the aqueous cleavage of the Ge-O bond of GeH(GeH3)2-OH (a cluster model of germanium) by H3PO4, 3 further explicit waters, etchant at 1 mol/L, an alternative to the lowest path found, direct path with no adduct | PBE0-D3(BJ)/SMD//B3LYP-D4 (remark: this method missed its lab check; rough, as a constrained structure stands in for a saddle) | Gibbs energy barrier at 25 °C (largest rise from the reactants or any minimum reached first) 56.9 kJ/mol
the aqueous cleavage of the Si-As bond of SiH2(OH)-AsH2 (a cluster model of arsenic-doped silicon) by water, 3 further explicit waters, in pure water, direct path with no adduct | DLPNO-CCSD(T)/CBS//B3LYP-D4 plus ωB97M-V/SMD solvation (remark: this method missed its lab check) | Gibbs energy barrier at 25 °C (largest rise from the reactants or any minimum reached first) 84.5 kJ/mol | log10 of the Eyring rate per bond in s⁻¹ (25 °C, in pure water) -2.0
Si–Si oxidation reaction between the HO2⁻ anion and the SiHF2–SiH3 molecular cluster model of silicon in water, 3 further explicit waters, etchant at 1 mol/L, a second alternative to the lowest path found, multistep oxidation | DLPNO-CCSD(T)/CBS//B3LYP-D4 plus ωB97M-V/SMD solvation (remark: this method missed its lab check; rough, as a constrained structure stands in for a saddle) | Gibbs energy barrier at 25 °C (largest rise from the reactants or any minimum reached first) 83.8 kJ/mol
aqueous HF + H3O⁺ etch step on an oxidized Zr nitride surface (cluster Zr(OH)3-NH2, Zr-N bond broken), microsolvated by 3 additional H2O, c(preassociated etchant) = 1 mol/L, entering ligand first adds to the metal center | LC-ωPBE-D3(BJ)/SMD//B3LYP-D4 (remark: this method missed its lab check; the metal has fewer neighbors than in many solids, so may react far more easily than its film; the metal may hold too few waters; ωB97M-V's barriers on metals are below measured ones) | Gibbs energy barrier at 25 °C (largest rise from the reactants or any minimum reached first) 48.4 kJ/mol | log10 of the Eyring rate per bond in s⁻¹ (25 °C, 1 mol/L of preassociated etchant) 4.3
acid hydrolysis of the Si–N bond of Si(NH2)2-NH in the Si(NH2)2NH(SiH2NH)2 ring (silicon nitride cluster model) with H3O⁺ in aqueous solution, 3 additional explicit water molecules, 1 M etchant, associative pathway, not the lowest path found | ωB97M-V/C-PCM//B3LYP-D4 (remark: this method missed its lab check; ωB97M-V's Si-N barriers are far below those from measured etch rates) | Gibbs energy barrier at 25 °C (largest rise from the reactants or any minimum reached first) 39.6 kJ/mol
aqueous oxidation of the Ge-H bond of GeH(GeH3)2-H (a cluster model of germanium) by peracetic acid with HF, one-step oxidation mechanism, with 3 additional explicit waters, etchant as a preformed complex at 1 M | ωB97M-V/SMD//B3LYP-D4 (remark: this method missed its lab check; B3LYP-D4 and ωB97M-V disagree, so the saddle may be misplaced; probably too high, as this functional overestimates saddles with a long O-O bond; ωB97M-V's barriers for Ge and SiGe are far above those from measured etch rates) | Gibbs energy barrier at 25 °C (largest rise from the reactants or any minimum reached first) 123.4 kJ/mol | log10 of the Eyring rate per bond in s⁻¹ (25 °C, 1 mol/L of preassociated etchant) -8.8
aqueous cleavage of the Si-H bond of Si(SiH3)(NH2)(OH)-H (a cluster model of silicon with nitrogen) by HF, 3 additional explicit water molecules, 1 M etchant, associative pathway, not the lowest path found | LC-ωPBE-D3(BJ)/SMD//B3LYP-D4 (remark: this method missed its lab check) | Gibbs energy barrier at 25 °C (largest rise from the reactants or any minimum reached first) 105.5 kJ/mol
the aqueous cleavage of the Si-N bond of SiH(OH)2-NHSiH3 (a cluster model of silicon nitride) by water, 3 further explicit waters, in pure water, an alternative to the lowest path found, associative path | PBE0-D3(BJ)/SMD//B3LYP-D4 (remark: this method missed its lab check; ωB97M-V's Si-N barriers are far below those from measured etch rates) | Gibbs energy barrier at 25 °C (largest rise from the reactants or any minimum reached first) 80.6 kJ/mol
HO2⁻-mediated Ge–H bond oxidation of the SiGe model cluster GeH(SiH3)(OH)–H in aqueous solution, with 3 extra water molecules treated explicitly, 1 mol L⁻¹ etchant, oxidation via a multistep mechanism | ωB97M-V/C-PCM//B3LYP-D4 (remark: this method missed its lab check; probably too high, as this functional overestimates saddles with a long O-O bond; ωB97M-V's barriers for Ge and SiGe are far above those from measured etch rates) | Gibbs energy barrier at 25 °C (largest rise from the reactants or any minimum reached first) 112.1 kJ/mol | log10 of the Eyring rate per bond in s⁻¹ (25 °C, 1 mol/L of etchant) -6.9
aqueous-phase scission by HCl of the Ga–O linkage in the [Ga(OH)3–OSi(OH)3]⁻ cluster representing a silicate of gallium, microsolvated by 3 additional H2O, c(preassociated etchant) = 1 mol/L, entering ligand first adds to the metal center | r2SCAN-D4/SMD//B3LYP-D4 (remark: this method missed its lab check; the metal has fewer neighbors than in many solids, so may react far more easily than its film; the metal may hold too few waters; ωB97M-V's barriers on metals are below measured ones; forms with a further bridge, which can be much lower, were left out) | Gibbs energy barrier at 25 °C (largest rise from the reactants or any minimum reached first) 34.3 kJ/mol | log10 of the Eyring rate per bond in s⁻¹ (25 °C, 1 mol/L of preassociated etchant) 6.8
cleavage of the Si–Si bond in the Si cluster model SiH(SiH3)(OH)-SiH3 by H3PO4 in water, extra explicit waters: 3, etchant: 1 M, mechanism: direct (no adduct), path: alternative to the lowest found | ωB97M-V/C-PCM//B3LYP-D4 (remark: this method missed its lab check) | Gibbs energy barrier at 25 °C (largest rise from the reactants or any minimum reached first) 113.5 kJ/mol
the aqueous cleavage of the In-As bond of In(OH)2(H2O)-AsH2 (a cluster model of InAs) by H2SO4, 3 further explicit waters, etchant at 1 mol/L, its parts already together, a path on which the metal first binds the new group | r2SCAN-D4/SMD//B3LYP-D4 (remark: this method missed its lab check; the metal has fewer neighbors than in many solids, so may react far more easily than its film; the metal may hold too few waters; ωB97M-V's barriers on metals are below measured ones) | Gibbs energy barrier at 25 °C (largest rise from the reactants or any minimum reached first) 89.8 kJ/mol | log10 of the Eyring rate per bond in s⁻¹ (25 °C, 1 mol/L of preassociated etchant) -2.9
aqueous cleavage of the Sn-O bond of Sn(OH)3-OSi(OH)3 (a cluster model of a silicate of Sn) by water, neat H₂O, hydrolytic route, 3 added explicit H₂O | ωB97M-V/C-PCM//B3LYP-D4 (remark: this method missed its lab check; rough, as its top isn't a saddle; the metal has fewer neighbors than in many solids, so may react far more easily than its film; the metal may hold too few waters; ωB97M-V's barriers on metals are below measured ones; forms with a further bridge, which can be much lower, were left out) | Gibbs energy barrier at 25 °C (largest rise from the reactants or any minimum reached first) 51.8 kJ/mol | log10 of the Eyring rate per bond in s⁻¹ (25 °C, in pure water) 3.7
wet-etch step in which aqueous OH⁻ breaks the Si-H bond of the silicon model cluster SiH(SiH3)2-H, 3 additional explicit water molecules, 1 M etchant, associative pathway, not the lowest path found | DLPNO-CCSD(T)/CBS//B3LYP-D4 plus ωB97M-V/SMD solvation (remark: this method missed its lab check) | Gibbs energy barrier at 25 °C (largest rise from the reactants or any minimum reached first) 79.4 kJ/mol
the aqueous cleavage of the Si-Cl bond of Si(OSiH3)3-Cl (a cluster model of SiO2 with leftover Cl) by HF2⁻, 3 further explicit waters, etchant at 1 mol/L, an alternative to the lowest path found, direct path with no adduct | PBE0-D3(BJ)/SMD//B3LYP-D4 (remark: this method missed its lab check) | Gibbs energy barrier at 25 °C (largest rise from the reactants or any minimum reached first) 58.9 kJ/mol
aqueous cleavage of the Si-P bond of SiH2(OH)-PH2 (a cluster model of phosphorus-doped silicon) by OH⁻, 3 added explicit waters, c(etchant) = 1 mol/L, along the associative path | r2SCAN-D4/SMD//B3LYP-D4 (remark: this method missed its lab check) | Gibbs energy barrier at 25 °C (largest rise from the reactants or any minimum reached first) 55.2 kJ/mol | log10 of the Eyring rate per bond in s⁻¹ (25 °C, 1 mol/L of etchant) 3.1